Computed values

Compound	Space group	Method	Remark	Energy of formation [eV per atom]
MgAg₂SiS₄	I-4, tetragonal	DFT (LDA)	-	-0.7
FrAgCuPo₂	I-4m2, tetragonal	PET-MAD-S 1.6 (machine-learned potential)	doubtful: it relaxed to a cell whose proportions differ from the given one's by over 8%	-0.3
MgScAg₂	Fm-3m, cubic	DFT-PBEsol	-	-0.3
InOF (indium oxyfluoride)	P2₁/c, monoclinic	SevenNet-0 (machine-learned potential)	doubtful	-2.0